First-principles data

## α-quartz SiO2(10-10) slab with vicinal silanols at 7.6 per nm², band of the Si-O stretch of OH bonded to Si (the lower in wavenumber of 2 such; 5 modes per cell), 1.3 nm² cell
r2SCAN+rVV10 results
remark: not checked against measurements
infrared intensity per cell for polarization perpendicular to the surface: 26 km/mol